With r²SCAN+rVV10, we obtain for Bi₂LaO₄I [No. 123] a highest nuclear quadrupole resonance frequency of ²⁰⁹Bi of 27.55 MHz.